DFT results

* Ni2ZrTe3 (space group P21/m): r2SCAN+rVV10 (remark: the magnetic order is undecided) maximum atomic magnetic moment μ_max 0.34 μ_B, μ_0M_s 0.06 T, spin polarization ratio at the Fermi energy (absolute value) 44 %, energy advantage of parallel spin alignment over the best alternative arrangement 0.0 meV per magnetic atom
* FeScGeSe5 (space group Cmc21, #36): r2SCAN+rVV10 maximum atomic magnetic moment μ_max 3.44 μ_B, μ_0M_s 0.00 T, energy advantage of parallel spin alignment over the best alternative arrangement -314 meV per magnetic atom